First-principles data

formula & space group & system & theory & remark & result \\
\hline
Ag4Pd4Ge & I4/mmm, tetragonal & lattice fixed to that of Cu4Ag4Ge & HISS & doubtful & electronic density of states near the Fermi level (within about 0.2 eV) 0.309 states/eV per atom \\
RbSiH2 & C2, monoclinic & - & AFQMC & - & cohesive energy per atom 2.717 eV per atom \\
Mn2OSe & I-42d, tetragonal & lattice fixed to that of Cd2OSe & DFT (PBEsol) & - & lowest zone-center optical phonon frequency (negative if imaginary) 84.18 cm⁻¹ \\
ScRhCu2 & I4/mmm, tetragonal & - & DFT (PBEsol) & - & lowest zone-center optical phonon frequency (negative if imaginary) 150.7 cm⁻¹; ρ_ph(300 K) in the ab plane 11.70 uOhm cm; c-axis ρ_e-ph at 300 K 9.645 uOhm cm; electron-phonon coupling strength λ 0.143; electron MFP at 300 K 19.74 nm \\